Simulation summary

According to GGA-PBEsol, monoclinic Sc3AlIn2N6 (Cm) has an energy of mixing from ScInN2 and ScAlN2 in the Cm structure of 32.80 meV/atom.